DFT-r2SCAN predicts that Sr4O2(SO4)S (P1) has a ΔEf of -2.54 eV atom⁻¹.